Calculated properties

amorphous Ga2O3, Ga atom (bonded to 4 O and 1 H; to 4 O without the defect; 1.87 Å from the defect) at an O vacancy holding two H (charge 0; as two H on metals; the missing O was bonded to 3 Ga; nearest metals Ga at 1.6 Å, Ga at 1.8 Å, Ga at 2.7 Å, Ga at 2.8 Å and Ga at 3.4 Å) by HSE06 on r2SCAN geometries (remark: such values missed their lab check; a learned potential made the glass) => ⁷¹Ga quadrupolar coupling constant C_Q 25.7 MHz
C (Fd-3m), Ir_C center, ground-state configuration in each charge state by DD-r2SCAN => V_rel (q = +1, EF = VBM) 13.3 Å^3, charge-state +1 relaxation volume, Fermi level pinned to the conduction band edge 14.1 Å^3, strain derivative of the defect formation energy, dE_f/dε, for biaxial tension in the (001) plane, q = +1, EF at the VBM -694 meV/%, ∂E_form/∂ε for [110] uniaxial loading with free lateral relaxation, tensile strain positive, charge +1, Fermi energy at the VBM -343 meV/%